First-principles data

Compound & Space group & Theory & Result \\
\hline
Sc2Mo3Si4 & P21/c, monoclinic & r2SCAN & ε″ (interband, 0.5 eV) 71; ε″ (interband, 0.75 eV) 37; ε″ (interband, 1 eV) 33; ε″ (interband, 1.25 eV) 29; ε″ (interband, 1.5 eV) 26; ε″ (interband, 2 eV) 20 \\
Ni2Ta9Se6 & P-62m, hexagonal & r2SCAN & ε″ (interband, 0.5 eV) 38; ε″ (interband, 0.75 eV) 26; ε″ (interband, 1 eV) 28; ε″ (interband, 1.25 eV) 23; ε″ (interband, 1.5 eV) 23; ε″ (interband, 2 eV) 14 \\
Cu4GaP10 & R3m, rhombohedral & r2SCAN & ε″ (interband, 0.5 eV) 15; ε″ (interband, 0.75 eV) 5.6; ε″ (interband, 1 eV) 3.0; ε″ (interband, 1.25 eV) 2.0; ε″ (interband, 1.5 eV) 2.1; ε″ (interband, 2 eV) 7.1 \\
HfZrMoNi & F-43m, cubic & r2SCAN & ε″ (interband, 3 eV) 14; ε″ (interband, 5 eV) 11 \\
YbB2O4 & Pbcn, orthorhombic & r2SCAN & ε″ (interband, 3 eV) 0.93; ε″ (interband, 5 eV) 0.63 \\
YScInGa & P4mm, tetragonal & r2SCAN & ε″ (interband, 0.5 eV) 20; ε″ (interband, 0.75 eV) 26; ε″ (interband, 1 eV) 39; ε″ (interband, 1.25 eV) 39; ε″ (interband, 1.5 eV) 29; ε″ (interband, 2 eV) 24 \\
NiCu5Ga2 & P4/mmm, tetragonal & r2SCAN & ε″ (interband, 3 eV) 9.1; ε″ (interband, 5 eV) 8.8 \\
Ba4PtGa3 & Pmm2 & r2SCAN & ε″ (interband, 0.5 eV) 41; ε″ (interband, 0.75 eV) 26; ε″ (interband, 1 eV) 22; ε″ (interband, 1.25 eV) 17; ε″ (interband, 1.5 eV) 15; ε″ (interband, 2 eV) 13 \\
Li6Eu2P5 & I4/mmm, tetragonal & r2SCAN & ε″ (interband, 3 eV) 7.8; ε″ (interband, 5 eV) 8.4 \\
K2Ag2TeSe4 & C2/m & r2SCAN+rVV10 & ε″ (interband, 3 eV) 9.9; ε″ (interband, 5 eV) 6.3 \\
PtSc4Se2S & P2/m, monoclinic & r2SCAN & ε″ (interband, 0.5 eV) 50; ε″ (interband, 0.75 eV) 25; ε″ (interband, 1 eV) 12; ε″ (interband, 1.25 eV) 9.0; ε″ (interband, 1.5 eV) 8.6; ε″ (interband, 2 eV) 9.1 \\
LaYAs2 & R-3m, rhombohedral & r2SCAN+rVV10 & ε″ (interband, 0.5 eV) 0.75; ε″ (interband, 0.75 eV) 7.8; ε″ (interband, 1 eV) 10; ε″ (interband, 1.25 eV) 9.9; ε″ (interband, 1.5 eV) 10; ε″ (interband, 2 eV) 9.2 \\